Computed values

crystal	symmetry	theory	theoretical density [g/cc]	ΔE vs. competing phases [meV/atom]	atomisation energy per atom [eV/atom]	Fermi-level density of states [per eV per atom]
Ca3Sc2S5	P6_3/mmc	r2SCAN+rVV10	2.99	55	5.34	0.19
CuGe3Si	R-3m	r2SCAN	5.22	30	4.02	0.08
FeCoPt2	P4/mmm	r2SCAN	15.36	-27	5.48	0.42
PbBi4Sb4Se	I4	r2SCAN+rVV10	8.36	61	2.80	0.02